DFT results

r²SCAN+rVV10 gives the reaction H* + H* → H2(g) (recombinative desorption) at the two atoms of one dimer (Si-H and Si-H) on otherwise clean Si(001)-2×1, strained by +1.5% in its plane (2.44 nm² cell) (remark: this method missed its lab check on barriers) an activation barrier of 2.48 eV and a reverse barrier (from the adsorbed products) of 0.40 eV. ωB97M-V//r²SCAN+rVV10 with a CCSD(T) cluster correction gives the reaction O-SiMe2(NMe2)* + N2O → O-SiMe(NMe2)(OMe)* + N2 (oxidant's insertion; following O-H* + SiMe2(NMe2)2 → O-SiMe2(NMe2)* + HNMe2; the grafted Si is bonded to one O of the surface) on hydroxylated α-cristobalite SiO2(101) with 4.9 single silanols per nm² (1.63 nm² simulation cell) (remark: not checked against measurements) an activation barrier (from the adsorbed state) of 2.76 eV, a transition-state energy (relative to the separated reactants) of 2.47 eV, a reverse barrier (from the adsorbed products) of 6.19 eV and an overall barrier (largest rise from any state to a later one, desorption included) of 2.76 eV.